crystal & system & theory & remark & inter-sample standard deviation of the lowest formation energy plus the long-range migration barrier, charge state +1 [eV] \\
\hline
H interstitial in amorphous In-Zn-O (In:Zn = 1:2) & Fermi level at the conduction band minimum, against ½H2 & HSE06 (relaxed in HSE06) & a learned potential made the glass; the activation energy is too high, to judge by measurements & 0.12 \\